First-principles data

r2SCAN+rVV10 gives Pt replacing Ni (PtNi) in orthorhombic CaNi2O5 (space group #59) (1/8 substitution) a density of states within about 0.4 eV of the Fermi level of 0.253 states/eV per atom, a spin polarisation near the Fermi level of 25.37 %, a net spin moment of the cell of 6.25 μB and a largest spin moment on one atom of 0.931 μB.
r2SCAN-L gives Ge replacing Al (GeAl) in hexagonal Zr5Al3N (space group #193) (1/12 substitution) a density of states within about 0.4 eV of the Fermi level of 0.683 states/eV per atom.